Computed values

- initially bare Ag(111), after adsorbing 10.4 S per nm², 0.86 nm² cell: r2SCAN+rVV10 (remark: a rebuilt layer, which a real surface needn't reach; from a provisional projection) mean ICOHP of the intact Ag–Ag back bonds before modification, for surface Ag bonded to 1 S of the added atoms -0.60 eV, post-modification mean ICOHP of surviving Ag-Ag back bonds at surface Ag bonded to 1 added S -0.59 eV
- alpha-NbO2 in I41/a, interstitial Cu: hybrid DFT (HSE06) (remark: this charge state isn't settled) closest copper–oxygen distance, charge state +3 1.96 Å, closest copper–oxygen distance, charge state +2 1.94 Å, closest copper–oxygen distance, charge state -1 1.96 Å